GW (G0W0 from PBE) predicts that NiSi2 (Fm-3m) has a theoretical band gap Eg of 0.00 eV.

optB88-vdW gives KIrSe2 (P-3m1) a directionally averaged hole effective mass (harmonic mean) of 0.977 m0, a polycrystalline shear modulus in the Voigt-Reuss-Hill approximation of 31.05 GPa, an isotropic Young's modulus in the Voigt–Reuss–Hill (VRH) scheme of 79.32 GPa, a second-order elastic constant C11 of 112.1 GPa and a second-order elastic constant C12 of 43.86 GPa.

HSE06 gives InGaAl2P4 (P-42m) (+0.8% uniaxial strain along [001]) an atomic volume of 21.7 Å^3/atom.

DD-r2SCANH predicts that CaC2-type BaO2 (-2% uniaxial strain along [100]) has a theoretical band gap Eg of 5.15 eV.

PBEsol predicts that NiAlAs (F-43m) (on the lattice of NiAlP) has a lowest zone-centre optic mode frequency (negative when imaginary) of 254.6 cm^-1.

MACE-MPA-0 (machine-learned potential) predicts that SrCaAg2Zn2Si4 (C222) has an atomic volume of 19.4 Å^3/atom.

BEEF-vdW predicts that HfZr3CN3 (Pm-3m) has an atomic volume of 12.3 Å^3/atom.

r2SCAN gives PdF4 (Fdd2) (+0.8% biaxial strain in the (001) plane) a lowest zone-centre optic mode frequency (negative when imaginary) of 60.16 cm^-1, an average high-frequency dielectric constant of 4.065 and an isotropically averaged refractive index n(λ → ∞) of 2.016.

rVV10 gives Hf3SSeTe4 (P3m1) a second-order elastic constant C33 of 41.11 GPa, a second-order elastic constant C44 of 11.28 GPa and a Voigt-Reuss-Hill Poisson ratio ν_VRH of 0.239.

GLLB-SC gives Ca4AsTe2Cl (I4/mmm) a directionally averaged hole effective mass (harmonic mean) of 0.833 m0.

PET-MAD-S 1.6 (machine-learned potential) predicts that InAl2N3 (Imm2) (+0.5% biaxial strain in the (010) plane) has an energy difference ΔE with respect to the unstrained lattice of 0.777 meV atom⁻¹ and a mean biaxial stress (tension positive) of 2.019 GPa.

HSE06 gives Fe3PbSn2 (P6/mmm) (remark: not the ground state; doubtful) a polycrystalline shear modulus in the Voigt-Reuss-Hill approximation of 42.77 GPa, an isotropic Young's modulus in the Voigt–Reuss–Hill (VRH) scheme of 107.2 GPa, a second-order elastic constant C11 of 145.8 GPa, a second-order elastic constant C12 of 51.47 GPa, a second-order elastic constant C13 of 25.23 GPa and a second-order elastic constant C33 of 158.0 GPa.